formula	space group	system	functional	outward displacement from the bulk site (normal to the vicinal surface) [Å]	mean change in its bond lengths from the bulk [%]	centre of its occupied d states (relative to the Fermi level) [eV]	atomic magnetic moment [μB]
Co	P6_3/mmc, no. 194	[1-210]-oriented step edge, as found on vicinal surfaces inclined toward (10-10), on the (10-11) face, 10-fold coordinated Co atom (cutoff 2.92 Å) on the unreconstructed (20-21) vicinal surface, monolayer-high steps, 8.0 Å wide terraces with closely spaced top two planes, edge termination second lowest in PBEsol energy, with 6-fold coordinated Co as its least coordinated atom	PBEsol	0.09	0.2	-2.12	1.70